According to PBEsol, CdZnSeTe (space group Cc) has a calculated band-gap energy of 0.7 eV.